DFT results

formula & space group & case & theory & cell length a [Å] & b-axis lattice constant [Å] & lattice parameter c [Å] & volumetric mass density [g cm⁻³] & ⟨d$_{NN}$⟩ [Å] & min. Ti–1NN distance [Å] \\
\hline
Ti$_{3}$GeO$_{8}$ & Cm & -3% (100) biaxial strain & GGA-PBEsol & 10.72 & 3.632 & 7.245 & 4.325 & 1.875 & 1.877 \\